DFT results

Calculations on Ba2ZrPbO6 (P4/mmm, no. 123) with GGA-PBEsol yield a conduction-band effective mass of 0.21 mₑ.

Calculations on InAl4Sb5 (R3m, no. 160) with GGA-PBEsol (remark: doubtful) yield a conduction-band effective mass of 0.16 mₑ.

Calculations on a 2D sheet of Hf2S3Se with GGA-PBEsol yield a conduction-band effective mass of 0.36 mₑ.

With GFN1-xTB (tight binding), we obtain for ZrSi3C4 (R3m, no. 160) a conduction-band effective mass of 4.27 mₑ.

Calculations on HfZr3O8 (Pmm2) with GGA-PBEsol yield a conduction-band effective mass of 0.78 mₑ.

With LDA, we obtain for InAl2B3N6 (Amm2, no. 38) a conduction-band effective mass of 0.50 mₑ.

With PBE+D3, we obtain for alpha-CsPbI3 (Pm-3m) a conduction-band effective mass of 0.14 mₑ.

With WC, we obtain for Sc3C2Br (P-3m1) a conduction-band effective mass of 0.35 mₑ.

Calculations on HfTiZr2O8 (I-42m, no. 121) with r²SCAN yield a conduction-band effective mass of 2.94 mₑ.

With r²SCAN, we obtain for a 2D sheet of lead selenide (uniaxial strain of +1% in the sheet plane, transverse to the shortest primitive vector, no Poisson relaxation) a conduction-band effective mass of 0.14 mₑ.

With RPBE+D3, we obtain for KInP2S7 (C2, no. 5) ((010)-plane biaxial strain: +3%) a conduction-band effective mass of 1.13 mₑ.

With revPBE, we obtain for Cu4OS (P-43m) a conduction-band effective mass of 0.18 mₑ.

With LDA, we obtain for Zn3SeTe2 (Imm2) a conduction-band effective mass of 0.06 mₑ.

With LDA, we obtain for BaPbO3 (Imma) (-1.5% uniaxial strain along [100]) a conduction-band effective mass of 0.49 mₑ.

With GGA-PBE, we obtain for GaAlSb2 (Pmn2_1, no. 31) a conduction-band effective mass of 0.03 mₑ.

With GGA-PBE, we obtain for Au3TaSe3S (R3m, no. 160) a conduction-band effective mass of 0.19 mₑ.

Calculations on Mo4STe7 (Pm, no. 6) with rev-vdW-DF2 yield a conduction-band effective mass of 0.61 mₑ.

Calculations on Ba2PbSnF8 (P4mm, no. 99) with PBE+D3(BJ) yield a conduction-band effective mass of 0.64 mₑ.

With AM05, we obtain for YScTa2O8 (P2, no. 3) (biaxially strained by +1.6% in the (001) plane, cell otherwise fixed) (remark: doubtful) a conduction-band effective mass of 2.50 mₑ.

Calculations on AgH2AlCO5 (Imma, no. 74) with PBE+D3(BJ) yield a conduction-band effective mass of 0.56 mₑ.

Calculations on indium monotelluride (P-6m2, no. 187) with r²SCAN (remark: doubtful) yield a conduction-band effective mass of 0.08 mₑ. Experiment gives InTe (tetragonal, I4/mcm) an electron mass of 0.09 m_e.

Calculations on lutetium niobate (P-4m2, no. 115) with GGA-PBEsol (remark: doubtful) yield a conduction-band effective mass of 0.59 mₑ.

Calculations on Cs2ThF6 (P-62m, no. 189) with LAK yield a conduction-band effective mass of 1.22 mₑ.

With rSCAN, we obtain for Ge4S2SeTe (Pm, no. 6) (remark: doubtful) a conduction-band effective mass of 0.41 mₑ.